First-principles data

V6MoSe11S3 (0001) surface (No. 146)
functional: r2SCAN+D4
surface energy: 0.16 J/m²

MgPt3 (Pm-3m), (221) surface
functional: GGA-PBEsol
surface energy: 1.95 J/m²